According to DFT (r2SCAN), ScZnCsTe<sub>3</sub> (Cmcm) has a shear modulus of 15 GPa and a Young's modulus E of 36 GPa. According to DFT (r2SCAN), a (001) slab of CuPO<sub>3</sub> (I-4) has a γ<sub>surf</sub> of 0.39 J/m2. At the DFT (r2SCAN) level, the (211) surface of Pt3Ge (I4/mcm) shows a work function φ of 5.20 eV. According to DFT (r2SCAN), Mg3Ni2Ge (Fd-3m) has a cell volume per atom of 15.3 Å3/atom. According to hybrid DFT (HSE06), MoWO<sub>6</sub> (P2<sub>1</sub>) has a calculated E<sub>g</sub> of 3.15 eV. At the DFT (r2SCAN) level, Mg<sub>3</sub>P<sub>2</sub> (P4<sub>2</sub>/nmc) shows a calculated E<sub>g</sub> of 1.83 eV. As measured, Mg3P2 (Ia-3) has a band gap of 1.6 eV (approximate value). According to G₀W₀@r2SCAN (with r2SCAN's spin-orbit coupling added), zircon-type ScAsO<sub>4</sub> (I4<sub>1</sub>/amd) has a calculated lowest direct energy gap at the G0W0 level including spin–orbit interaction of 6.88 eV and a calculated minimum direct gap minus fundamental gap from G0W0 with spin-orbit coupling of 0.00 eV. At the hybrid DFT (HSE06) level, Zn<sub>3</sub>MgTeS<sub>3</sub> (Cmc2<sub>1</sub>) shows a calculated smallest direct gap of 2.99 eV and a calculated fundamental gap including spin–orbit effects of 2.88 eV. According to r2SCAN+U, VCaSi<sub>2</sub>O<sub>6</sub> (C2/c) has a calculated density of 3.57 g/cc and an E<sub>hull</sub> (compound itself excluded from the hull) of -10 meV atom⁻¹. At the DFT (r2SCAN) level, ZnCa<sub>2</sub>O<sub>3</sub> (Cmc2<sub>1</sub>) shows a depth of the in-gap state of the self-trapped hole of 1.32 eV and an E<sub>ST</sub>(h⁺) of 0.57 eV. At the r2SCAN+rVV10 level, the (10-1) surface of BaSrSn2Se4 (P2) shows a γ<sub>surf</sub> of 0.29 J/m2. At the r2SCAN+rVV10 level, ZnMg<sub>3</sub>Te<sub>4</sub> (Pmn2<sub>1</sub>) shows a net spin moment of 0.00 Bohr magnetons per atom. According to DFT (r2SCAN), Na3CuCdMo3O12 (Ia-3) has a ΔE<sub>f</sub> of -1.98 eV per atom. According to hybrid DFT (HSE06), CaNaHO (P4/nmm) has a calculated E<sub>g</sub> of 5.34 eV. At the r2SCAN+rVV10 level, Zn<sub>9</sub>Se<sub>8</sub>Cl<sub>2</sub> (Pm) shows a cell volume per atom of 23.0 Å3/atom. According to DFT (r2SCAN), the (103) surface of Co2Pd (I4/mmm) has a work function φ of 4.79 eV.